| compound | symmetry | method | calculated band gap Eg [eV] |
|---|---|---|---|
| tetragonal Ag₂Ba₂O₅ | No. 84 | r2SCAN | 0.00 |
| monoclinic B₃₇N₃₅ | No. 6 | r2SCANh | 2.13 |